DFT results

compound & space group & method & mean atomic volume [Å³ per atom] \\
\hline
Ti₃HfSi₄ & Pmmm & PET-OMat-S (machine-learned potential) & 15 \\